Simulation summary

film of I4/mmm WSi$_2$ (101) on I-42d CuGaS$_2$ (110); r2SCAN+rVV10 with HSE06 band edges (remark: this method failed a lab check: a barrier's change between two metals on one substrate); electron barrier: 0.82 eV; hole barrier: 1.37 eV
CdZnTe$_2$ (001)–Ti$_2$Cu$_3$ interface; r2SCAN with HSE06 band edges (remark: this method failed its lab check); electron barrier: 0.18 eV; hole barrier: 1.30 eV
Si (110)–TiIr interface; r2SCAN with HSE06 band edges (remark: this method failed its lab check); electron barrier: 0.42 eV; hole barrier: 0.70 eV
Ti3Au on Si(111); r2SCAN with HSE06 band edges (remark: this method failed its lab check); electron barrier: 0.23 eV; hole barrier: 0.89 eV
a-NbTaO$_5$/InP insulator-semiconductor interface; r2SCAN with hybrid band edges (remark: a learned potential made the glass; this method failed its lab check); electron barrier: 1.304 eV; hole barrier: 2.455 eV
film of P6$_3$/mmc Mg (0001) on P-3m1 ZrS$_2$ (0001); r2SCAN+rVV10 with HSE06 band edges (remark: this method failed a lab check: a barrier's change between two metals on one substrate); electron barrier: 0.22 eV; hole barrier: 1.45 eV
6H-SiC (000-1)–Sc$_2$Pt interface; r2SCAN with HSE06 band edges (remark: this method failed its lab check); electron barrier: 1.00 eV; hole barrier: 1.91 eV
Si (111)–Ru$_2$Si interface, with segregated Zr; r2SCAN with HSE06 band edges (remark: this method failed its lab check); electron barrier: 0.54 eV; hole barrier: 0.58 eV
amorphous ZrO2 on InGaAs2; r2SCAN with hybrid band edges (remark: a learned potential made the glass; this method failed its lab check); electron barrier: 2.335 eV; hole barrier: 2.592 eV
P63/mmc Os(10-11) on Pmc21 AlInN2(010) [wurtzite (10-10)]; r2SCAN+rVV10 with HSE06 band edges (remark: this method failed a lab check: a barrier's change between two metals on one substrate); electron barrier: 0.58 eV; hole barrier: 1.94 eV
Si (001)–NiSi interface, with segregated Ba; r2SCAN with HSE06 band edges (remark: this method failed its lab check); electron barrier: 0.35 eV; hole barrier: 0.77 eV
4H-SiC (0001)–VSn$_2$ interface; r2SCAN with HSE06 band edges (remark: this method failed its lab check); electron barrier: 1.26 eV; hole barrier: 1.88 eV
HfRu on ZnO(0001); r2SCAN with HSE06 band edges (remark: this method failed its lab check); electron barrier: -0.43 eV; hole barrier: 2.93 eV
monolayer WSi2N4 on Sc(0001); r2SCAN+rVV10 with HSE06 band edges (remark: this method failed a lab check: a barrier's change between two contacts, against spectra); electron barrier: 0.008 eV; hole barrier: 2.686 eV
SrO (110) with a Cu (111) overlayer; r2SCAN+rVV10 with HSE06 band edges; electron barrier: 1.85 eV
4H-SiC (0001)–PdCoO$_2$ interface; r2SCAN with HSE06 band edges (remark: this method failed its lab check); electron barrier: 0.59 eV; hole barrier: 2.55 eV